Simulation summary

Q: What does r2SCAN meta-GGA give for Na2MnSnS4 [I-4, tetragonal] (same cell size and shape as Na2MnSnSe4)?
A: The total magnetic moment per atom is 0.0 Bohr magnetons per atom.